DFT results

Task: estimate the r²SCAN+rVV10 result for the (101) surface of BeAl2Se4 (space group I-4) (remark: may be polar).
Answer: surface energy per unit area 0.7 J/m2

Q: What does DFT (r2SCAN) give for monoclinic ordered SrMg₂In₀.₅Ga₁.₅N₄ (space group No. 10)?
A: The cell volume per atom is 13 Å3/atom.

Q: What does r²SCAN+U give for CsNiO2 (space group P622)?
A: The E_f is -1.1 eV per atom.

Task: estimate the DD-r²SCANH with spin-orbit coupling result for ZnIn2SnP4 (space group I-42m).
Answer: calculated energy gap 1.5 eV